DFT-r2SCAN run on β-MoGe2 [I4/mmm] finished: modulus of elasticity in shear = 152 GPa, Young's modulus (Y) = 354 GPa, Poisson's ratio σ = 0.17, crystallographic density D_x = 8.88 g cm⁻³, modulus of hydrostatic compression = 177 GPa, universal anisotropic index = 0.08; vs experimental value: density = 8.91 g/cm³ (β, MoSi2 type, calculated from X-ray cell)
DFT-r2SCAN run on CaSiAs2 [I-42d] finished: energy offset between the first and second valence bands = 1.22 eV
DFT-r2SCAN run on FeRh5Pd2 [I4/mmm] finished: ε_2 at 0.5 eV excluding the intraband (Drude) term = 215, ε_2 at 0.75 eV excluding the intraband (Drude) term = 114, ε_2 at 1 eV excluding the intraband (Drude) term = 78, ε_2 at 1.25 eV excluding the intraband (Drude) term = 56, ε_2 at 1.5 eV excluding the intraband (Drude) term = 45, ε_2 at 2 eV excluding the intraband (Drude) term = 29
DFT-r2SCAN run on Y2Al3Sn4 [Cmce] finished: ε_2 at 3 eV excluding the intraband (Drude) term = 20, ε_2 at 5 eV excluding the intraband (Drude) term = 6.0